Simulation summary

Compound	Symmetry	Method	Volume [Å³ per atom]
MgNiO2	P2/m	r2SCAN+U	9.2